Formula & Symmetry & Theory & Result \\
\hline
Bi2Sb2Te3 & R-3m & r2SCAN+rVV10 & density 7.42 g/cm3; cohesive energy E$_c$ 2.70 eV per atom; total density of states (TDOS) at E$_F$ 0.035 per eV per atom \\
YCo$_4$B$_2$C & #65 & r2SCAN & atomic volume 11 Å^3/atom \\